Calculated properties

crystal & symmetry & case & method & calculated band gap [eV] \\
\hline
CrAl3 & - & thin (0001)-oriented layer, roughly 9 angstroms thick & HSE12s & 0.00 \\
SrMoF6 (110) & Fm-3m & 9.2 Å thick & HSE & 0.19 \\